First-principles data

Crystal  Space group  Case  Theory  Remark  Result
diamond cubic Si  Fd-3m  nearest-neighbor S_Si–S_Si pair, charge 0, atom: S with 3 Si at 2.30 to 2.31 Å, part of the defect  r2SCAN ΔSCF  such values missed their lab check, which had only other elements; one k-point can split like atoms by about 0.3 eV; less sure, as charge may have moved towards the hole  S 2p core-level binding energy shift relative to substitutional S on the Si site in charge state 0 -0.47 eV; final-state relaxation contribution to the S 2p BE shift (reference: S on the Si sublattice at charge 0) 0.20 eV
α-quartz SiO2  -  nearest-neighbor P_Si–S_O pair, charge -1, atom: S with 1 Si at 2.01 Å, part of the defect  PBEsol ΔSCF on r2SCAN geometries  such values missed their lab check, which had only other elements  S 2p core-level binding energy shift relative to substitutional S on the O site in charge state 0 -2.89 eV
2H-MoS2  -  point defect V_S, 2H polytype, at the measured lattice, charge 0, atom: S with 3 Mo at 2.36 Å, 3.2 Å from the defect  r2SCAN ΔSCF  such values missed their lab check, which had only other elements  S 2p core-level binding energy shift from the defect-free crystal -0.05 eV; initial-state contribution to the S 2p core-level shift relative to the perfect crystal -0.10 eV; final-state relaxation contribution to the S 2p BE shift from the perfect-lattice value 0.05 eV
tungstenite (WS2)  P6_3/mmc  nearest-neighbor C_S–C_S pair, 2H polytype, at the measured lattice, charge 0, atom: S with 3 W at 2.40 Å, 3.2 Å from the defect  PBEsol ΔSCF on r2SCAN geometries  such values missed their lab check, which had only other elements  S 2p core-level binding energy shift from the defect-free crystal -0.21 eV
wurtzite ZnO  P6_3mc  nearest-neighbor S_O–Sn_Zn pair, charge +2, atom: S with 3 Zn at 2.28 to 2.29 Å and 1 Sn at 2.41 Å, part of the defect  PBEsol ΔSCF on r2SCAN geometries  such values missed their lab check, which had only other elements  S 2p core-level binding energy shift relative to substitutional S on the O site in charge state 0 1.26 eV